At the r2SCAN+rVV10 level, Se_S–V_S complex with both defects in the same S plane of free-standing monolayer 2H-WS<sub>2</sub> shows a q at E<sub>F</sub> = E<sub>VBM</sub> + E<sub>g</sub>/2 of 0.00 e.